| crystal | method | interface spacing [Å] |
|---|---|---|
| vanadium(110)–Sr-ended strontium hafnate (010) interface | r²SCAN+rVV10 | 2.39 |
| Hf(0001) on BeO(11−20) (wurtzite structure) | r²SCAN+rVV10 | 2.11 |
| Os(0001) on Ga2O3(010) (β-gallia structure) | r²SCAN+rVV10 | 1.82 |
| iridium(001)–zirconium silicate (100) interface | r²SCAN+rVV10 | 1.92 |
| vanadium(110)–La-ended lanthanum oxyorthosilicate (010) interface | r²SCAN+rVV10 | 1.25 |
| cobalt aluminide (110)–Sr-ended strontium zirconate (101) interface | r²SCAN+rVV10 | 2.36 |
| tungsten(110)–corundum-structured alumina(0001) interface | r²SCAN+rVV10 | 2.25 |
| iridium(001)–calcium fluoride (111) interface | r²SCAN+rVV10 | 2.34 |
| nickel(001)–niobium pentoxide (100) interface | r²SCAN+rVV10 | 1.68 |
| tungsten(110)–Al-ended lithium aluminate (101) interface | r²SCAN+rVV10 | 2.02 |
| iron(110)–magnesium titanate (10−14) interface | r²SCAN+rVV10 | 1.28 |
| platinum(111)–zinc oxide (10−10) interface | r²SCAN+rVV10 | 2.16 |
| iridium(111)–tin dioxide (110) interface | r²SCAN+rVV10 | 1.86 |
| zirconium(0001)–calcium fluoride (111) interface | r²SCAN+rVV10 | 2.45 |
| nickel(001)–polar orthorhombic hafnia-structured zirconia(100) interface | r²SCAN+rVV10 | 1.52 |
| chromium(110)–magnesium titanate (10−14) interface | r²SCAN+rVV10 | 1.25 |
| tantalum(110)–rutile-structured titanium dioxide (100) interface | r²SCAN+rVV10 | 1.36 |
| vanadium(110)–strontium orthotitanate (001) interface | r²SCAN+rVV10 | 2.25 |
| iridium(001)–lithium tantalate (10−10) interface | r²SCAN+rVV10 | 1.69 |
| rhodium(001)–zinc tungstate (010) interface | r²SCAN+rVV10 | 2.00 |
| tin(100)–zinc oxide (11−20) interface | r²SCAN+rVV10 | 2.31 |
| tungsten(110)–yttrium orthoaluminate (100) interface | r²SCAN+rVV10 | 1.85 |
| titanium nitride (001)–scandium disilicate (111) interface | r²SCAN+rVV10 | 2.03 |
| nickel(111)–strontium molybdate (112) interface | r²SCAN+rVV10 | 1.33 |